Calculated properties

Crystal, Case, Functional, Remark, Result
Nd substituting for Al at the 180° domain wall on (11-20) in wurtzite AlN, "the armchair inversion boundary, charge 0, one defect per 107 Å² of wall, wall moving held flat", LDA on r2SCAN+rVV10 geometries, not checked against measurements, "energy barrier for the domain wall to step through the defect in the easier direction 1.761 eV; ΔE‡ of the domain-wall step through the defect, harder direction 1.761 eV; highest overall energy barrier for domain-wall motion past the defect in the easier direction 2.103 eV; maximum cumulative energy rise as the domain wall passes the defect, harder direction 2.104 eV; intrinsic domain-wall motion barrier (no defect) for the same wall area 1.946 eV"
Al_Ti at the 180° domain wall parallel to (100) in the tetragonal phase of BaTiO3, "under SrTiO3 epitaxial constraint on a and b, charge state -1, defect at (0.5, 0.5, 0.5) in paraelectric-cell coordinates, wall area per defect 65 Å², wall advancing as a flat plane", LDA on r2SCAN+rVV10 geometries, "not checked against measurements; uncorrected for its images' field, which can attract the wall; may not be converged with the cell's length", "energy barrier for the domain wall to step through the defect in the easier direction 0.216 eV; ΔE‡ of the domain-wall step through the defect, harder direction 0.216 eV; highest overall energy barrier for domain-wall motion past the defect in the easier direction 0.361 eV; maximum cumulative energy rise as the domain wall passes the defect, harder direction 0.362 eV"